Calculated properties

crystal  case  theory  length of the shortest adsorbate-to-surface Si-Ir bond [Å]
SiH3(NEt2) adsorbed on bare Ir(111)  coverage 0.98 per nm², reacted: split into SiC4H10N (on Ir) and 3 × H (on Ir), 3 Si-H bonds opened  rev-vdW-DF2  2.31